First-principles data

| Crystal | Space group | Theory | C44 [GPa] | Hill-averaged Poisson ratio | Longitudinal wave speed c_L in a polycrystal [km s⁻¹] | Transverse wave speed c_T in a polycrystalline solid [km s⁻¹] | Debye temperature from elastic constants [K] |
|---|---|---|---|---|---|---|---|
| NaICl₆ | R3̄ | PET-MAD-S 1.6+D3(BJ) (machine-learned potential) | 9.90 | 0.278 | 3.144 | 1.743 | 192.4 |